Formula; Case; Method; Remark; Peak cross-section of the O K-edge absorption (1st of 3 peaks) [Mb]; Peak cross-section of the O K-edge absorption (2nd of 3 peaks) [Mb]; Peak cross-section of the O K-edge absorption (3rd of 3 peaks) [Mb]
amorphous ternary oxide containing indium and zinc in a mole ratio of 1 to 5; O atom (neighbours Zn at 1.92 Å (which has 4 O), Zn at 1.98 Å (4 O), In at 2.18 Å (6 O), In at 2.20 Å (6 O)), defect-free, melt-quenched sample 1, broadened by 1 eV, energy scale aligned to the experimental peak of ZnO; r2SCAN with a full core hole; "not checked against measurements; a learned potential made the glass"; 0.80; 0.79; 0.87
amorphous indium gallium zinc oxide with an atomic ratio of In:Ga:Zn = 1:3:2; O atom (neighbours Ga at 1.82 Å (which has 4 O), Ga at 1.92 Å (4 O), Zn at 1.99 Å (4 O)), defect-free, melt-quenched sample 5, broadened by 1 eV, energy scale aligned to the experimental peak of ZnO; r2SCAN with half a core hole; "not checked against measurements; a learned potential made the glass"; 0.95; 1.06; 0.73